Calculated properties

- ZnO(10-10) (wurtzite, clean surface), Cl atom (in BCl2; bonded to B) of reacted BCl3 (split into BCl2 (on O and Zn) and Cl (on Zn)), coverage 0.75 × 10¹⁴ cm⁻²: HSE06 ΔSCF on r2SCAN+rVV10 geometries (remark: not checked against measurements; other products may be lower) core-level Cl 2p3/2 binding-energy shift (relative to Cl bonded to B in gaseous BCl3) -1.20 eV
- gaseous [AlMe2Cl]2, name: chlorodimethylaluminium dimer: G0W0@ωB97X-D3(BJ)//ωB97X-D3(BJ) (remark: not checked against measurements) binding energy of occupied level 8 (counted from the highest, with levels of like energy grouped) 13.8 eV, binding energy of occupied level 9 (counted from the highest, with levels of like energy grouped) 14.0 eV, binding energy of occupied level 10 (counted from the highest, with levels of like energy grouped) 14.4 eV, binding energy of occupied level 11 (counted from the highest, with levels of like energy grouped) 15.3 eV, binding energy of occupied level 12 (counted from the highest, with levels of like energy grouped) 21.9 eV, binding energy of occupied level 13 (counted from the highest, with levels of like energy grouped) 25.3 eV
- bilayer of a-HfO2 on top of a-Al2O3, Hf atom (bonded to 6 O at 2.00 to 2.23 Å; 2.7 Å from the defect's centre; 3.3 Å into the amorphous HfO2 from the interface) at an O vacancy (charge +2; 5.1 Å into the amorphous HfO2 from the interface) in a stack: PBEsol ΔSCF on HSE06 geometries (remark: atoms' shifts narrowly missed their lab check; one small model of the interface; includes a wider rearrangement of the stack; the frozen core made Hf's shifts 21% too large in test molecules) core-level Hf 4f binding-energy shift (relative to the same atom without the defect) 0.25 eV, initial-state part of the Hf 4f shift (relative to the same atom without the defect) 0.23 eV, final-state (screening) part of the Hf 4f shift (relative to the same atom without the defect) 0.02 eV
- gas-phase reaction Ru(C2H5)Cp(CO)2 + Si(OH)3(Si(OH)3) → Ru(Si(OH)3)Cp(CO)2 + Si(OH)3(CH2CH3), second reactant: a molecular model of an oxygen vacancy, which is an Si-Si bond; surface modeled: silica: ωB97M-V//ωB97X-D3(BJ) Eckart tunneling factor at the highest transition state (100 °C) 1, Eckart tunneling factor at the highest transition state (200 °C) 1, Eckart tunneling factor at the highest transition state (300 °C) 1, Eckart tunneling factor at the highest transition state (400 °C) 1